| Crystal | Space group | Method | Result |
|---|---|---|---|
| MnAl3 | I4/mmm | r2SCAN | bulk modulus B$_{0}$ 80 GPa |
| triclinic TaCoZn$_{3}$N$_{4}$ | P$\bar{1}$, triclinic | r2SCAN | V/N 12.0 Å^3/atom |